First-principles data

Within RPBE, the B–O complex (B_Ge–O_i) in Ge (charge -1, at the measured lattice, C1 point symmetry with approximate Cs) is found to have a bond length O-B (at the defect, 64-site cell, one k-point) of 1.381 Å.